{"compound": "C6H12NO4⁻ binding to [Ru(H2O)6]³⁺ in water to give [Ru(C6H12NO4)(H2O)2]²⁺ with release of 4 H2O", "system": "ligand, in any protonation state: bicinate", "method": "ωB97M-V/SMD//B3LYP-D4 with no outer waters", "remark": "this method missed its lab check; the method's mean absolute error on like measurements is 8.1 log units", "base-10 logarithm of the binding constant K at 25 °C": 32.4, "ΔrG° at 25 °C [kJ/mol]": -184.7}
{"compound": "the aqueous equilibrium [Cr(H2O)6]³⁺ + C6H4O2²⁻ ⇌ [Cr(C6H4O2)(H2O)4]⁺ + 2 H2O", "system": "ligand, in any protonation state: catecholate", "method": "ωB97M-V/C-PCM//B3LYP-D4 with no outer waters", "remark": "the same calculation in ωB97M-V/SMD missed its lab check", "base-10 logarithm of the binding constant K at 25 °C": 63.9}
{"compound": "the aqueous equilibrium [CeF3(H2O)3] + F⁻ + H2O ⇌ [CeF4(H2O)4]⁻", "method": "PBE0-D3(BJ)/SMD//B3LYP-D4 with 12 explicit outer waters", "remark": "the same calculation in ωB97M-V/SMD missed its lab check; the method's mean absolute error on like measurements is 2.2 log units", "base-10 logarithm of the binding constant K at 25 °C": -1.3}
{"compound": "Cl⁻ coordination to aqueous [RhCl4(H2O)2]⁻ that releases H2O and forms [RhCl5(H2O)]²⁻", "method": "PBE0-D3(BJ)/SMD//B3LYP-D4 with 12 explicit outer waters", "remark": "the same calculation in ωB97M-V/SMD missed its lab check; the method's mean absolute error on like measurements is 2.2 log units", "base-10 logarithm of the binding constant K at 25 °C": -1.1}
{"compound": "substitution of NH3 for H2O in aqueous [Zn(NH3)2(H2O)4]²⁺ to form [Zn(NH3)3(H2O)3]²⁺", "method": "ωB97M-V/SMD//B3LYP-D4 with 12 explicit outer waters", "remark": "this method missed its lab check; the method's mean absolute error on like measurements is 1.8 log units", "base-10 logarithm of the binding constant K at 25 °C": 2.9, "ΔrG° at 25 °C [kJ/mol]": -16.4}
{"compound": "aqueous equilibrium [FeCl4]⁻ + Cl⁻ + H2O ⇌ [FeCl5(H2O)]²⁻", "method": "r2SCAN-D4/SMD//B3LYP-D4 with no outer waters", "remark": "the same calculation in ωB97M-V/SMD missed its lab check; the method's mean absolute error on like measurements is 8.8 log units", "base-10 logarithm of the binding constant K at 25 °C": -7.0}
{"compound": "substitution of C2H3N3 for H2O in aqueous [Cu(H2O)6]²⁺ to form [Cu(C2H3N3)(H2O)5]²⁺", "system": "ligand, in any protonation state: 1,2,3-triazole", "method": "r2SCAN-D4/SMD//B3LYP-D4 with no outer waters", "remark": "the same calculation in ωB97M-V/SMD missed its lab check; the method's mean absolute error on like measurements is 8.8 log units", "base-10 logarithm of the binding constant K at 25 °C": 4.3}
{"compound": "aqueous equilibrium [Ce(H2O)9]⁴⁺ + NH3 ⇌ [Ce(NH3)(H2O)8]⁴⁺ + H2O", "method": "ωB97M-V/SMD//B3LYP-D4 with 12 explicit outer waters", "remark": "this method missed its lab check; the method's mean absolute error on like measurements is 1.8 log units", "base-10 logarithm of the binding constant K at 25 °C": 1.1, "ΔrG° at 25 °C [kJ/mol]": -6.3}
{"compound": "aqueous equilibrium [Cu(H2O)4]⁺ + SO4²⁻ ⇌ [Cu(SO4)(H2O)3]⁻ + H2O", "system": "ligand, in any protonation state: sulfate", "method": "PBE0-D3(BJ)/SMD//B3LYP-D4 with no outer waters", "remark": "the same calculation in ωB97M-V/SMD missed its lab check; the method's mean absolute error on like measurements is 8.8 log units", "base-10 logarithm of the binding constant K at 25 °C": 7.5}
{"compound": "F⁻ coordination to aqueous [RuF4(H2O)2]⁻ that releases H2O and forms [RuF5(H2O)]²⁻", "method": "LC-ωPBE-D3(BJ)/SMD//B3LYP-D4 with no outer waters", "remark": "the same calculation in ωB97M-V/SMD missed its lab check; the method's mean absolute error on like measurements is 8.8 log units", "base-10 logarithm of the binding constant K at 25 °C": 6.6}
{"compound": "the aqueous equilibrium [Bi(NH3)3(H2O)3]³⁺ + NH3 + H2O ⇌ [Bi(NH3)4(H2O)4]³⁺", "method": "r2SCAN-D4/SMD//B3LYP-D4 with 12 explicit outer waters", "remark": "the same calculation in ωB97M-V/SMD missed its lab check; the method's mean absolute error on like measurements is 1.9 log units", "base-10 logarithm of the binding constant K at 25 °C": 5.8}
{"compound": "[Cr(H2O)6]³⁺(aq) + C2H6O7P2²⁻(aq) ⇌ [Cr(C2H6O7P2)(H2O)4]⁺(aq) + 2 H2O", "system": "ligand, in any protonation state: 1-hydroxyethane-1,1-diphosphonate", "method": "PBE0-D3(BJ)/SMD//B3LYP-D4 with no outer waters", "remark": "the same calculation in ωB97M-V/SMD missed its lab check; the method's mean absolute error on like measurements is 8.8 log units", "base-10 logarithm of the binding constant K at 25 °C": 28.0}
{"compound": "the aqueous equilibrium [Cu(H2O)4]⁺ + CH4N2O ⇌ [Cu(CH4N2O)(H2O)2]⁺ + 2 H2O", "system": "ligand, in any protonation state: urea", "method": "ωB97M-V/C-PCM//B3LYP-D4 with no outer waters", "remark": "the same calculation in ωB97M-V/SMD missed its lab check", "base-10 logarithm of the binding constant K at 25 °C": 1.3}
{"compound": "C5H7O2⁻ binding to [Al(H2O)6]³⁺ in water to give [Al(C5H7O2)(H2O)4]²⁺ with release of 2 H2O", "system": "ligand, in any protonation state: acetylacetonate", "method": "r2SCAN-D4/SMD//B3LYP-D4 with no outer waters", "remark": "the same calculation in ωB97M-V/SMD missed its lab check; the method's mean absolute error on like measurements is 8.8 log units", "base-10 logarithm of the binding constant K at 25 °C": 23.8}
{"compound": "the aqueous equilibrium [Hg(H2O)6]²⁺ + NH2OH ⇌ [Hg(NH2OH)(H2O)5]²⁺ + H2O", "system": "ligand, in any protonation state: hydroxylamine", "method": "PBE0-D3(BJ)/SMD//B3LYP-D4 with 12 explicit outer waters", "remark": "the same calculation in ωB97M-V/SMD missed its lab check; the method's mean absolute error on like measurements is 2.2 log units", "base-10 logarithm of the binding constant K at 25 °C": 7.6}
{"compound": "[Cu(H2O)4]⁺(aq) + C3H6NO2⁻(aq) ⇌ [Cu(C3H6NO2)(H2O)](aq) + 3 H2O", "system": "ligand, in any protonation state: L-alaninate", "method": "ωB97M-V/SMD//B3LYP-D4 with 12 explicit outer waters", "remark": "this method missed its lab check; the method's mean absolute error on like measurements is 1.8 log units", "base-10 logarithm of the binding constant K at 25 °C": 5.6, "ΔrG° at 25 °C [kJ/mol]": -32.1}